According to PBEsol on r2SCAN geometries, O on N's site (in the electrode's outer plane; nearest its centre are O at 0.0 Å, Ti at 2.0 Å and Ti at 2.2 Å) in a stack of amorphous HfO2 between TiN(001) electrodes (remark: atoms' shifts narrowly missed their lab check; one small model of the interface; the stack has a lower, rebuilt form) has a defect-induced initial-state Ti 2p core-level shift for one atom 2.0 Å from the defect center of 0.20 eV, a mean initial-state Ti 2p core-level shift (CLS) in binding energy due to the defect for 3 atoms at 2.2 Å from its centre of 0.04 eV, a defect-induced initial-state Ti 2p core-level shift for one atom 2.3 Å from the defect center of 0.02 eV, a mean initial-state N 1s core-level shift (CLS) in binding energy due to the defect for 5 atoms at 2.9 Å from its centre of 0.05 eV, a defect-induced initial-state O 1s core-level shift for one atom 2.9 Å from the defect center of 0.07 eV and a mean initial-state O 1s core-level shift (CLS) in binding energy due to the defect for 2 atoms at 3.0 Å from its centre of 0.07 eV.